Computed values

- wurtzite AlN co-doped with B (8.33% of cation sites) and Y (8.33% of cation sites), 0 GPa, one Al40B4Y4N48 quasirandom supercell, spatially uniform +P to −P switching through P6_3/mmc: r2SCAN+rVV10 spontaneous polarization (half the charge switched along c) 131.2 μC/cm², mean travel of the anions relative to the cations 1.164 Å, effective charge of an anion over its travel -2.97 e